First-principles data

1. Nd3BiO4Cl4 in Pmm2, orthorhombic: r²SCAN (remark: 4f levels left out) theoretical least direct gap 4.32 eV
2. LiVIrGa in F-43m, cubic: HSE theoretical least direct gap 1.19 eV, theoretical band gap with spin-orbit coupling 0.79 eV, theoretical least direct gap with spin-orbit coupling 1.00 eV